{"compound": "trigonal Ni2Ga3 intermetallic", "space_group": "#164", "system": "(0001) surface, 9.9 Å film", "method": "PBE", "surface energy σ [J/m^2]": 1.35}
{"compound": "CaCdGeP2", "space_group": "P63mc", "system": "(11-20) surface, 5.9 Å film", "method": "MACE-MPA-0+D3(BJ) (machine-learned potential)", "surface energy σ [J/m^2]": 0.80}
{"compound": "Cs3Rb3Cl3IBr2", "space_group": "Cmm2", "system": "(010) surface, 8.7 Å film", "method": "SevenNet-0 (machine-learned potential)", "surface energy σ [J/m^2]": 0.12}
{"compound": "rhombohedral CdHgSTe(11-20) slab", "space_group": "#160", "system": "8.9 Å film", "method": "r²SCAN", "surface energy σ [J/m^2]": 0.19}
{"compound": "CrB-type YGe(010) slab", "system": "16.1 Å film", "method": "PBEsol", "surface energy σ [J/m^2]": 1.08}
{"compound": "hcp Tc(10-10) slab", "system": "14.1 Å film", "method": "r2SCAN+rVV10", "remark": "doubtful: it includes the strain energy of another functional's geometry", "surface energy σ [J/m^2]": 3.07}
{"compound": "tetragonal PdAu2 intermetallic", "space_group": "#139", "system": "(001) surface, 12.1 Å film", "method": "WC", "remark": "doubtful: it includes the strain energy of another functional's geometry", "surface energy σ [J/m^2]": 1.46}
{"compound": "LaNbO4", "space_group": "I41/a", "system": "(001) surface, 11.7 Å film", "method": "r²SCAN", "remark": "doubtful: it includes the strain energy of another functional's geometry", "surface energy σ [J/m^2]": 0.81}
{"compound": "orthorhombic platinum iridium silicide PtIrSi2(100) slab", "space_group": "#31", "system": "3.5 Å film", "method": "PET-OMAD-S (machine-learned potential)", "surface energy σ [J/m^2]": 1.62}
{"compound": "Fe2CoNi", "space_group": "Cm", "system": "(010) surface, 6.3 Å film", "method": "r2SCAN+rVV10", "remark": "doubtful: it includes the strain energy of another functional's geometry", "surface energy σ [J/m^2]": 2.76}
{"compound": "monoclinic TiGeSi(010) slab", "space_group": "#15", "system": "4.2 Å film", "method": "MACE-MPA-0 (machine-learned potential)", "surface energy σ [J/m^2]": 1.43}
{"compound": "Ga3P2As", "space_group": "Imm2", "system": "(010) surface, 11.7 Å film", "method": "MACE-MPA-0+D3(BJ) (machine-learned potential)", "surface energy σ [J/m^2]": 1.02}
{"compound": "Sc5InN6", "space_group": "Cmmm", "system": "(010) surface, 13.7 Å film", "method": "PET-MAD-S 1.6 (machine-learned potential)", "surface energy σ [J/m^2]": 1.41}
{"compound": "monoclinic hafnium niobium nitride Hf5NbN6(100) slab", "space_group": "#12", "system": "14.2 Å film", "method": "PBE", "remark": "doubtful: it includes the strain energy of another functional's geometry", "surface energy σ [J/m^2]": 2.79}
{"compound": "α-quartz SiO2(0001) slab", "space_group": "#152", "system": "9.1 Å film", "method": "PBE", "surface energy σ [J/m^2]": 2.21, "lab value": "SiO2 (quartz, P3121): mean surface energy = 0.78 J/m² (powder)"}
{"compound": "orthorhombic hafnium nickel germanide HfNiGe2(100) slab", "space_group": "#31", "system": "7.8 Å film", "method": "PBE", "remark": "doubtful: it includes the strain energy of another functional's geometry", "surface energy σ [J/m^2]": 1.15}